First-principles data

We ran PBE0-D3(BJ)//ωB97X-D3(BJ) on gaseous Sn(CH2Ph)Cl3 (name: (benzyl)trichlorotin) (remark: not checked against measurements) and found that its vertical ionisation energy (VIE) is 8.83 eV, its adiabatic IE is 8.49 eV, its EA (vertical) is 0.63 eV, its adiabatic electron affinity is 1.95 eV and its VDE of the anion is 3.34 eV.
We ran ωB97M-V//ωB97X-D3(BJ) on gaseous OsO2 (name: osmium dioxide) and found that its vertical ionisation energy (VIE) is 10.43 eV.
We ran ωB97M-V//ωB97X-D3(BJ) on gaseous SbCl3(OH2) (name: aquatrichloroantimony) (remark: not checked against measurements) and found that its vertical ionisation energy (VIE) is 10.28 eV, its adiabatic IE is 9.66 eV, its EA (vertical) is 0.27 eV, its AEA (anion consists of loosely bound fragments) is 1.93 eV and its anion VDE (anion is a weakly bound complex of fragments) is 4.08 eV.
We ran PBE0-D3(BJ)//ωB97X-D3(BJ) on gaseous Ru(acac)(CO) (name: (acetylacetonato)(carbonyl)ruthenium) (remark: not checked against measurements) and found that its vertical ionisation energy (VIE) is 7.44 eV, its adiabatic IE is 7.12 eV and its EA (vertical) is 0.98 eV.
When gaseous BMe3(NCMe) (name: (acetonitrile)trimethylboron) is calculated with PBE0-D3(BJ)//ωB97X-D3(BJ) (remark: not checked against measurements), the vertical ionisation energy (VIE) is 9.04 eV, the adiabatic IE is 7.98 eV, the adiabatic electron affinity is 0.31 eV and the VDE of the anion is 1.72 eV.
When gaseous W(PF3)2 (name: bis(trifluorophosphine)tungsten) is calculated with ωB97M-V//ωB97X-D3(BJ) (remark: not checked against measurements), the vertical ionisation energy (VIE) is 7.63 eV, the adiabatic electron affinity is 1.97 eV and the VDE of the anion is 2.28 eV.
We ran ωB97M-V//ωB97X-D3(BJ) on gaseous GaMe2(OH2) (name: aquadimethylgallium) (remark: not checked against measurements) and found that its vertical ionisation energy (VIE) is 6.32 eV, its adiabatic IE is 5.03 eV, its EA (vertical) is 0.24 eV, its AEA (anion consists of loosely bound fragments) is 1.15 eV and its anion VDE (anion is a weakly bound complex of fragments) is 1.73 eV.
When gaseous SbCl3(PH3) (name: trichloro(phosphine)antimony) is calculated with r2SCAN-D4//ωB97X-D3(BJ) (remark: not checked against measurements), the vertical ionisation energy (VIE) is 9.41 eV, the EA (vertical) is 0.39 eV, the AEA (anion consists of loosely bound fragments) is 1.87 eV and the anion VDE (anion is a weakly bound complex of fragments) is 3.56 eV.
When gaseous IrBr(CO) (name: bromo(carbonyl)iridium) is calculated with PBE0-D3(BJ)//ωB97X-D3(BJ) (remark: not checked against measurements), the vertical ionisation energy (VIE) is 9.32 eV, the adiabatic IE is 9.00 eV, the EA (vertical) is 3.04 eV, the adiabatic electron affinity is 3.20 eV and the VDE of the anion is 3.30 eV.
When gaseous SiH2(NSi2H6) (name: (disilylamido)dihydridosilicon) is calculated with r2SCAN-D4//ωB97X-D3(BJ) (remark: not checked against measurements), the vertical ionisation energy (VIE) is 7.82 eV, the adiabatic IE is 6.78 eV, the EA (vertical) is 0.75 eV, the adiabatic electron affinity is 1.60 eV and the VDE of the anion is 2.39 eV.
We ran r2SCAN-D4//ωB97X-D3(BJ) on gaseous SiCl(OMe)2 (name: chlorodimethoxosilicon) (remark: not checked against measurements) and found that its vertical ionisation energy (VIE) is 8.15 eV, its adiabatic IE is 6.81 eV, its EA (vertical) is 0.79 eV, its adiabatic electron affinity is 1.82 eV and its VDE of the anion is 2.73 eV.
We ran r2SCAN-D4//ωB97X-D3(BJ) on gaseous Mn(allyl)2 (name: bis(allyl)manganese) (remark: not checked against measurements; a ground state's spin is unsure) and found that its vertical ionisation energy (VIE) is 6.37 eV, its adiabatic IE with rearrangement upon ionization is 6.28 eV, its adiabatic electron affinity is 0.46 eV and its VDE of the anion is 0.97 eV.
We ran PBE0-D3(BJ)//ωB97X-D3(BJ) on gaseous MgCl(NHMe) (name: chloro(methylamido)magnesium) (remark: not checked against measurements) and found that its vertical ionisation energy (VIE) is 8.25 eV, its adiabatic IE is 7.95 eV, its EA (vertical) is 0.22 eV, its adiabatic electron affinity is 0.79 eV and its VDE of the anion is 1.46 eV.
When gaseous GeHEt2 (name: diethylhydridogermanium) is calculated with PBE0-D3(BJ)//ωB97X-D3(BJ) (remark: not checked against measurements), the vertical ionisation energy (VIE) is 7.42 eV, the adiabatic IE is 6.54 eV, the EA (vertical) is 0.58 eV, the adiabatic electron affinity is 1.24 eV and the VDE of the anion is 1.72 eV.
When gaseous WHCl3 (name: trichlorohydridotungsten) is calculated with CCSD(T)//ωB97X-D3(BJ) (remark: not checked against measurements), the vertical ionisation energy (VIE) is 8.40 eV, the adiabatic IE is 8.23 eV, the EA (vertical) is 1.37 eV, the adiabatic electron affinity is 1.90 eV and the VDE of the anion is 2.55 eV.
We ran B2GP-PLYP-D3(BJ)//ωB97X-D3(BJ) on gaseous MoCl(CO)5 (name: pentacarbonylchloromolybdenum) (remark: not checked against measurements) and found that its vertical ionisation energy (VIE) is 8.29 eV, its adiabatic IE is 7.99 eV, its EA (vertical) is 3.34 eV, its adiabatic electron affinity is 3.67 eV and its VDE of the anion is 3.94 eV.